Simulation summary

## GdTi₄C₂O₄ (Cmc2₁, #36)
DFT-r2SCAN results
formation energy: -2.44 eV per atom

## α-NaAlO₂
DFT-r2SCAN results
shear modulus: 107 GPa
Young's modulus: 260 GPa

## La₅Ge₃ (P6₃/mcm, #193)
DFT-r2SCAN results
formation energy: -0.81 eV per atom

## Co₂BeAl (Fm3̄m, #225)
DFT-r2SCAN results
bulk modulus: 202 GPa

## AgAlGe₂Se₄ (P2₁/c, #14)
r²SCAN+rVV10 results
density: 5.10 g/cm³
energy above competing phases: 71 meV/atom
cohesive energy: 3.64 eV/atom

## NaNi2AlO6 (C2/m)
r²SCAN+U+rVV10 results
bulk modulus: 82 GPa

## Tl₂CaSe₂ (R3̄m, #166), substitutional sodium impurity at the calcium site
a hydrogen-like model (on r²SCAN+rVV10's band mass) results
remark: a hydrogen-like estimate
defect's acceptor level, above the valence-band top: 0.02 eV
defect's deepest level, from the nearer band edge: 0.02 eV

## ScHfCo₂Si₂ (Pmn2₁, #31)
DFT-r2SCAN results
bulk modulus: 156 GPa